First-principles data

compound, space group, method, G [GPa], elastic modulus (E) [GPa]
CeBaO3, Cmcm, DFT (r2SCAN), 41, 107
AuAg4SbTe4, Cmc21, r2SCAN+rVV10, 13, 35
NiScGe, Pnma, DFT (PBE), 62, 158
ilmenite-type MnNiO3, R-3, DFT (PBE), 98, 252
PbPdF4, I4/mcm, DFT (r2SCAN), 18, 50
CoVB5, P-3m1, DFT (r2SCAN), 144, 367
ScSmP2, R-3m, DFT (r2SCAN), 62.3, 153
BaGa2Ge2O8, C2/c, r2SCAN+rVV10, 26, 69